First-principles data

Compound & System & Method & Vertical offset of I above the highest atoms of the clean substrate [Å] & off-site displacement of I [Å] & Distance between I and the closest Si atom [Å] & Distance between I and the closest Sc atom [Å] & Bader charge on I [e] & Maximum host-atom displacement [Å] \\
\hline
I in place of one Sc atom 2.6 Å below the Sc-terminated ScSi(010) surface & axes c < a < b & rev-vdW-DF2 & -3.26 & 0.63 & 2.57 & 3.05 & -0.62 & 0.44 \\